1. Mo5Ge3 (P63/mcm, #193): revPBE m_spin(Mo) 0.00 Bohr magnetons
2. Ir3Ge7-type trimolybdenum heptaantimonide: optB86b-vdW m_spin(Mo) 0.00 Bohr magnetons